Computed values

r2SCAN meta-GGA run on amorphous In-Ga-Zn oxide (In:Ga:Zn = 1:3:2), O atom (bonded to 1 In, 2 Ga and 1 Zn; to 2 Ga and 1 Zn without the defect; 2.84 Å from the defect) at an O vacancy holding two H (charge +2; as one H on metal and a hydroxyl; the missing O was bonded to 2 Ga and 1 Zn; nearest metals Ga at 1.9 Å, Ga at 2.0 Å, Zn at 2.9 Å, Ga at 3.3 Å and Ga at 3.3 Å) (remark: not checked against measurements; a learned potential made the glass; without the cell's charged background, about 0.2 eV higher per unit of positive charge; with the core hole its sign may differ) finished: O 1s XPS binding energy shift (initial-state approximation) referenced to the mean of all O sites in the defect-free film = 0.45 eV, initial-state O 1s core-level binding energy shift relative to the same atom in the defect-free structure = 0.61 eV
r2SCAN meta-GGA run on a-InGaZnO₄ cooled at a rate of 3 × 10¹² K/s, O atom (bonded to 2 Ga and 1 Zn; 3.17 Å from the defect) at interstitial H (charge -1; as H on metal; nearest metals Zn at 1.6 Å, Zn at 1.8 Å, Ga at 2.8 Å, Ga at 3.0 Å and In at 3.1 Å) (remark: not checked against measurements; a learned potential made the glass; usually not the lowest form at this charge; without the cell's charged background, about 0.2 eV higher per unit of positive charge; with the core hole its sign may differ) finished: O 1s XPS binding energy shift (initial-state approximation) referenced to the mean of all O sites in the defect-free film = -0.42 eV, initial-state O 1s core-level binding energy shift relative to the same atom in the defect-free structure = -0.03 eV
r2SCAN meta-GGA run on amorphous In-Ga-Zn oxide (In:Ga:Zn = 1:3:6), O atom (bonded to 4 Zn; 2.96 Å from the defect) at an O vacancy (charge +2; the missing O was bonded to 4 Zn; nearest metals Zn at 2.2 Å, Zn at 2.3 Å, Zn at 2.5 Å, Zn at 2.6 Å and Zn at 2.7 Å) (remark: not checked against measurements; a learned potential made the glass; without the cell's charged background, about 0.2 eV higher per unit of positive charge; with the core hole its sign may differ) finished: O 1s XPS binding energy shift (initial-state approximation) referenced to the mean of all O sites in the defect-free film = 0.19 eV, initial-state O 1s core-level binding energy shift relative to the same atom in the defect-free structure = 0.37 eV
r2SCAN meta-GGA run on amorphous In-Ga-Zn oxide (In:Ga:Zn = 1:4:1), O atom (bonded to 2 In and 1 Ga; 3.01 Å from the defect) at an O vacancy holding one H (charge +1; as H on metal; the missing O was bonded to 1 In and 2 Ga; nearest metals Zn at 2.0 Å, In at 2.3 Å, Ga at 2.7 Å, Ga at 3.1 Å and Ga at 3.4 Å) (remark: not checked against measurements; a learned potential made the glass; includes a lasting rearrangement of the glass; without the cell's charged background, about 0.2 eV higher per unit of positive charge; with the core hole its sign may differ) finished: O 1s XPS binding energy shift (initial-state approximation) referenced to the mean of all O sites in the defect-free film = -0.01 eV, initial-state O 1s core-level binding energy shift relative to the same atom in the defect-free structure = -0.09 eV
r2SCAN meta-GGA run on indium gallium oxide (amorphous, 1 In per 1 Ga), O atom (bonded to 2 In and 2 Ga; to 1 In and 2 Ga without the defect; 3.56 Å from the defect) at an O vacancy (charge +2; the missing O was bonded to 3 In and 1 Ga; nearest metals In at 2.2 Å, Ga at 2.3 Å, In at 2.5 Å, In at 2.6 Å and Ga at 3.8 Å) (remark: not checked against measurements; a learned potential made the glass; without the cell's charged background, about 0.2 eV higher per unit of positive charge; with the core hole its sign may differ) finished: O 1s XPS binding energy shift (initial-state approximation) referenced to the mean of all O sites in the defect-free film = 0.64 eV, initial-state O 1s core-level binding energy shift relative to the same atom in the defect-free structure = 0.14 eV
r2SCAN meta-GGA run on indium zinc oxide (amorphous, 5 In per 1 Zn), O atom (bonded to 4 In; 3.84 Å from the defect) at an O vacancy (charge 0; the missing O was bonded to 4 In; nearest metals In at 2.1 Å, In at 2.2 Å, In at 2.6 Å, In at 2.7 Å and Zn at 3.3 Å) (remark: not checked against measurements; a learned potential made the glass; the structure isn't a minimum in HSE06; with the core hole its sign may differ) finished: O 1s XPS binding energy shift (initial-state approximation) referenced to the mean of all O sites in the defect-free film = -0.11 eV, initial-state O 1s core-level binding energy shift relative to the same atom in the defect-free structure = 0.00 eV
r2SCAN meta-GGA run on amorphous In-Zn oxide (In:Zn = 1:5), O atom (bonded to 4 Zn; 3.02 Å from the defect) at interstitial H (charge -1; as a hydroxyl; nearest metals Zn at 2.3 Å, Zn at 2.3 Å, Zn at 2.6 Å, Zn at 2.7 Å and Zn at 2.9 Å) (remark: not checked against measurements; a learned potential made the glass; it may ionize in a larger cell; metals trap two of the electrons, and in HSE06 such forms are almost never as stable as charge +1; without the cell's charged background, about 0.2 eV higher per unit of positive charge; with the core hole its sign may differ) finished: O 1s XPS binding energy shift (initial-state approximation) referenced to the mean of all O sites in the defect-free film = 0.18 eV, initial-state O 1s core-level binding energy shift relative to the same atom in the defect-free structure = 0.11 eV
r2SCAN meta-GGA run on indium gallium oxide (amorphous, 1 In per 5 Ga), O atom (bonded to 1 In and 2 Ga; 3.04 Å from the defect) at interstitial H (charge -1; as a hydroxyl; nearest metals Ga at 2.4 Å, Ga at 2.4 Å, In at 2.5 Å, In at 2.6 Å and Ga at 3.0 Å) (remark: not checked against measurements; a learned potential made the glass; metals trap two of the electrons, and in HSE06 such forms are almost never as stable as charge +1; without the cell's charged background, about 0.2 eV higher per unit of positive charge; with the core hole its sign may differ) finished: O 1s XPS binding energy shift (initial-state approximation) referenced to the mean of all O sites in the defect-free film = 0.28 eV, initial-state O 1s core-level binding energy shift relative to the same atom in the defect-free structure = 0.20 eV
r2SCAN meta-GGA run on indium zinc oxide (amorphous, 1 In per 1 Zn), O atom (bonded to 4 Zn; 2.95 Å from the defect) at interstitial H (charge -1; as H on metal; nearest metals Zn at 1.7 Å, In at 1.8 Å, In at 3.1 Å, Zn at 3.1 Å and In at 3.3 Å) (remark: not checked against measurements; a learned potential made the glass; usually not the lowest form at this charge; includes a lasting rearrangement of the glass; without the cell's charged background, about 0.2 eV higher per unit of positive charge; with the core hole its sign may differ) finished: O 1s XPS binding energy shift (initial-state approximation) referenced to the mean of all O sites in the defect-free film = 0.34 eV, initial-state O 1s core-level binding energy shift relative to the same atom in the defect-free structure = -0.04 eV
r2SCAN meta-GGA run on a-InGaZnO (In:Ga:Zn = 1:2:1), O atom (bonded to 3 In and 1 Ga; 3.07 Å from the defect) at interstitial H (charge -1; as H on metal; nearest metals In at 1.8 Å, Ga at 2.2 Å, Ga at 2.7 Å, Zn at 3.1 Å and In at 3.1 Å) (remark: not checked against measurements; a learned potential made the glass; usually not the lowest form at this charge; without the cell's charged background, about 0.2 eV higher per unit of positive charge; with the core hole its sign may differ) finished: O 1s XPS binding energy shift (initial-state approximation) referenced to the mean of all O sites in the defect-free film = 0.33 eV, initial-state O 1s core-level binding energy shift relative to the same atom in the defect-free structure = -0.14 eV
r2SCAN meta-GGA run on amorphous In-Ga-Zn oxide (In:Ga:Zn = 2:3:1), O atom (bonded to 2 In, 1 Ga and 1 Zn; 2.75 Å from the defect) at interstitial H (charge -1; as H on metal; nearest metals Ga at 1.6 Å, In at 2.2 Å, Ga at 3.0 Å, Zn at 3.0 Å and Ga at 3.3 Å) (remark: not checked against measurements; a learned potential made the glass; usually not the lowest form at this charge; includes a lasting rearrangement of the glass; without the cell's charged background, about 0.2 eV higher per unit of positive charge; with the core hole its sign may differ) finished: O 1s XPS binding energy shift (initial-state approximation) referenced to the mean of all O sites in the defect-free film = -0.13 eV, initial-state O 1s core-level binding energy shift relative to the same atom in the defect-free structure = -0.07 eV
r2SCAN meta-GGA run on amorphous In-Ga-Zn oxide (In:Ga:Zn = 4:2:3), O atom (bonded to 2 In and 1 Ga; 2.83 Å from the defect) at interstitial H (charge -1; as H on metal; nearest metals In at 1.8 Å, In at 2.0 Å, Ga at 2.1 Å, In at 2.6 Å and In at 3.5 Å) (remark: not checked against measurements; a learned potential made the glass; usually not the lowest form at this charge; without the cell's charged background, about 0.2 eV higher per unit of positive charge; with the core hole its sign may differ) finished: O 1s XPS binding energy shift (initial-state approximation) referenced to the mean of all O sites in the defect-free film = -0.62 eV, initial-state O 1s core-level binding energy shift relative to the same atom in the defect-free structure = -0.12 eV
r2SCAN meta-GGA run on amorphous In-Ga-Zn oxide (In:Ga:Zn = 3:1:1), O atom (neighbours Ga at 1.98 Å (which has 5 O), Zn at 1.99 Å (4 O), In at 2.08 Å (5 O), In at 2.20 Å (6 O)), defect-free, quenched sample 1 (remark: not checked against measurements; a learned potential made the glass) finished: O 1s XPS binding energy shift (initial-state approximation) referenced to the mean of all O sites in the defect-free film = -0.20 eV
r2SCAN meta-GGA run on indium zinc oxide (amorphous, 1 In per 3 Zn), O atom (bonded to 1 In and 3 Zn; 3.18 Å from the defect) at interstitial H (charge +1; as a hydroxyl; nearest metals Zn at 2.2 Å, Zn at 2.3 Å, In at 2.7 Å, In at 2.8 Å and Zn at 2.9 Å) (remark: not checked against measurements; a learned potential made the glass; without the cell's charged background, about 0.2 eV higher per unit of positive charge; with the core hole its sign may differ) finished: O 1s XPS binding energy shift (initial-state approximation) referenced to the mean of all O sites in the defect-free film = -0.05 eV, initial-state O 1s core-level binding energy shift relative to the same atom in the defect-free structure = 0.06 eV
r2SCAN meta-GGA run on amorphous In-Ga-Zn oxide (In:Ga:Zn = 2:1:2), O atom (bonded to 2 In and 1 Ga; to 3 In and 1 Ga without the defect; 2.14 Å from the defect) at an O vacancy (charge +2; the missing O was bonded to 1 Ga and 3 Zn; nearest metals Ga at 2.1 Å, Zn at 2.2 Å, Zn at 2.3 Å, Zn at 2.7 Å and Zn at 3.2 Å) (remark: not checked against measurements; a learned potential made the glass; includes a lasting rearrangement of the glass; without the cell's charged background, about 0.2 eV higher per unit of positive charge; with the core hole its sign may differ) finished: O 1s XPS binding energy shift (initial-state approximation) referenced to the mean of all O sites in the defect-free film = 0.15 eV, initial-state O 1s core-level binding energy shift relative to the same atom in the defect-free structure = 0.30 eV
r2SCAN meta-GGA run on indium gallium oxide (amorphous, 3 In per 1 Ga), O atom (bonded to 2 In and 1 Ga; 2.33 Å from the defect) at an O vacancy (charge +2; the missing O was bonded to 3 In and 1 Ga; nearest metals In at 2.2 Å, Ga at 2.3 Å, In at 2.3 Å, In at 2.8 Å and Ga at 3.1 Å) (remark: not checked against measurements; a learned potential made the glass; without the cell's charged background, about 0.2 eV higher per unit of positive charge; with the core hole its sign may differ) finished: O 1s XPS binding energy shift (initial-state approximation) referenced to the mean of all O sites in the defect-free film = 0.05 eV, initial-state O 1s core-level binding energy shift relative to the same atom in the defect-free structure = 0.37 eV
r2SCAN meta-GGA run on a-InGaZnO (In:Ga:Zn = 1:1:2), O atom (bonded to 1 In, 1 Ga and 1 Zn; 2.62 Å from the defect) at interstitial H (charge -1; as a hydroxyl; nearest metals In at 2.5 Å, In at 2.6 Å, In at 2.8 Å, Zn at 2.8 Å and Ga at 3.0 Å) (remark: not checked against measurements; a learned potential made the glass; metals trap two of the electrons, and in HSE06 such forms are almost never as stable as charge +1; includes a lasting rearrangement of the glass; without the cell's charged background, about 0.2 eV higher per unit of positive charge; with the core hole its sign may differ) finished: O 1s XPS binding energy shift (initial-state approximation) referenced to the mean of all O sites in the defect-free film = -0.28 eV, initial-state O 1s core-level binding energy shift relative to the same atom in the defect-free structure = 0.44 eV
r2SCAN meta-GGA run on indium gallium oxide (amorphous, 1 In per 2 Ga), O atom (bonded to 1 In and 2 Ga; 3.96 Å from the defect) at interstitial H (charge -1; as a hydroxyl; nearest metals Ga at 2.3 Å, Ga at 2.5 Å, In at 2.7 Å, Ga at 2.9 Å and In at 3.1 Å) (remark: not checked against measurements; a learned potential made the glass; metals trap two of the electrons, and in HSE06 such forms are almost never as stable as charge +1; without the cell's charged background, about 0.2 eV higher per unit of positive charge; with the core hole its sign may differ) finished: O 1s XPS binding energy shift (initial-state approximation) referenced to the mean of all O sites in the defect-free film = 0.27 eV, initial-state O 1s core-level binding energy shift relative to the same atom in the defect-free structure = 0.07 eV
r2SCAN meta-GGA run on indium zinc oxide (amorphous, 1 In per 2 Zn), O atom (bonded to 1 In and 3 Zn; 3.85 Å from the defect) at an O vacancy holding two H (charge +2; as one H on metal and a hydroxyl; the missing O was bonded to 2 In and 2 Zn; nearest metals Zn at 2.0 Å, In at 2.1 Å, In at 2.6 Å, Zn at 3.0 Å and Zn at 3.0 Å) (remark: not checked against measurements; a learned potential made the glass; without the cell's charged background, about 0.2 eV higher per unit of positive charge; with the core hole its sign may differ) finished: O 1s XPS binding energy shift (initial-state approximation) referenced to the mean of all O sites in the defect-free film = 0.63 eV, initial-state O 1s core-level binding energy shift relative to the same atom in the defect-free structure = 0.09 eV
r2SCAN meta-GGA run on a-InGaZnO (In:Ga:Zn = 5:1:6), O atom (bonded to 1 In, 1 Ga and 1 Zn; 3.40 Å from the defect) at an O vacancy (charge +2; the missing O was bonded to 2 In and 2 Zn; nearest metals In at 2.2 Å, Zn at 2.2 Å, Zn at 2.2 Å, In at 2.3 Å and Zn at 3.6 Å) (remark: not checked against measurements; a learned potential made the glass; includes a lasting rearrangement of the glass; without the cell's charged background, about 0.2 eV higher per unit of positive charge; with the core hole its sign may differ) finished: O 1s XPS binding energy shift (initial-state approximation) referenced to the mean of all O sites in the defect-free film = -0.37 eV, initial-state O 1s core-level binding energy shift relative to the same atom in the defect-free structure = 0.19 eV
r2SCAN meta-GGA run on a-InGaZnO (In:Ga:Zn = 4:1:1), O atom (bonded to 3 In; 3.24 Å from the defect) at an O vacancy (charge +2; the missing O was bonded to 3 In and 1 Ga; nearest metals In at 2.2 Å, In at 2.3 Å, In at 2.4 Å, Ga at 2.4 Å and In at 3.1 Å) (remark: not checked against measurements; a learned potential made the glass; without the cell's charged background, about 0.2 eV higher per unit of positive charge; with the core hole its sign may differ) finished: O 1s XPS binding energy shift (initial-state approximation) referenced to the mean of all O sites in the defect-free film = -0.17 eV, initial-state O 1s core-level binding energy shift relative to the same atom in the defect-free structure = 0.30 eV
r2SCAN meta-GGA run on a-InGaZnO (In:Ga:Zn = 3:1:2), O atom (bonded to 3 In, 1 Ga and 1 Zn; to 2 In, 1 Ga and 1 Zn without the defect; 2.77 Å from the defect) at an O vacancy holding one H (charge -1; as H on metal; the missing O was bonded to 3 In; nearest metals In at 1.5 Å, In at 2.2 Å, Ga at 2.5 Å, In at 2.7 Å and In at 3.5 Å) (remark: not checked against measurements; a learned potential made the glass; it may ionize in a larger cell; metals trap two of the electrons, and in HSE06 such forms are almost never as stable as charge +1; includes a lasting rearrangement of the glass; without the cell's charged background, about 0.2 eV higher per unit of positive charge; with the core hole its sign may differ) finished: O 1s XPS binding energy shift (initial-state approximation) referenced to the mean of all O sites in the defect-free film = 0.38 eV, initial-state O 1s core-level binding energy shift relative to the same atom in the defect-free structure = 0.34 eV
r2SCAN meta-GGA run on a-InGaZnO (In:Ga:Zn = 2:1:1), O atom (bonded to 2 In, 1 Ga and 1 Zn; 2.89 Å from the defect) at an O vacancy holding one H (charge -1; as H on metal; the missing O was bonded to 3 In and 1 Zn; nearest metals Zn at 1.9 Å, In at 2.2 Å, In at 2.2 Å, In at 2.8 Å and Zn at 3.5 Å) (remark: not checked against measurements; a learned potential made the glass; it may ionize in a larger cell; metals trap two of the electrons, and in HSE06 such forms are almost never as stable as charge +1; without the cell's charged background, about 0.2 eV higher per unit of positive charge; with the core hole its sign may differ) finished: O 1s XPS binding energy shift (initial-state approximation) referenced to the mean of all O sites in the defect-free film = -0.27 eV, initial-state O 1s core-level binding energy shift relative to the same atom in the defect-free structure = -0.14 eV
r2SCAN meta-GGA run on a-InGaZnO (In:Ga:Zn = 1:1:4), O atom (bonded to 2 Ga and 1 Zn; 2.66 Å from the defect) at an O vacancy holding one H (charge -1; as H on metal; the missing O was bonded to 1 In, 1 Ga and 1 Zn; nearest metals Ga at 2.0 Å, In at 2.1 Å, Zn at 2.4 Å, In at 3.2 Å and Zn at 3.5 Å) (remark: not checked against measurements; a learned potential made the glass; it may ionize in a larger cell; metals trap two of the electrons, and in HSE06 such forms are almost never as stable as charge +1; without the cell's charged background, about 0.2 eV higher per unit of positive charge; with the core hole its sign may differ) finished: O 1s XPS binding energy shift (initial-state approximation) referenced to the mean of all O sites in the defect-free film = -0.15 eV, initial-state O 1s core-level binding energy shift relative to the same atom in the defect-free structure = 0.00 eV